DFT results

C12H12AlCl2N in P21 / r²SCAN + spin-orbit coupling / electronic band gap at the r2SCAN+SOC level: 3.27 eV